| Formula | Case | Functional | Peak restoring force on the GeBr group [eV/Å] | Height gain of the GeBr at peak restoring force [Å] | Ejection angle from the surface normal as the GeBr clears the surface [°] | Lateral KE of the ejected GeBr as it comes clear [eV] | ro-vibrational KE of GeBr upon detachment from the surface [eV] | Kinetic energy of the substrate when the GeBr group clears the surface [eV] |
|---|---|---|---|---|---|---|---|---|
| clean Ge(100)-p(2×2) buckled-dimer surface after addition of 0.8 HBr per nm² | recoil ejection of GeBr from the surface, kick along the outward normal to the group GeBr as a whole, which has 3 Ge-Ge bonds to the surface and whose Ge lies 2.23 Å below the highest atom, 1.28 nm² cell at 0 K, one trajectory after a recoil of 7.327 eV | r²SCAN molecular dynamics | 3.22 | 0.970 | 31 | 0.25 | 0.55 | 0.40 |